First-principles data

Compound & Space group & Case & Method & Mean in-plane tensile surface stress [N/m] \\
\hline
orthorhombic AlPdYb(101) surface & Pnma, No. 62 & YbPd-terminated, with Yb beneath & DFT (r2SCAN) & 1.1 \\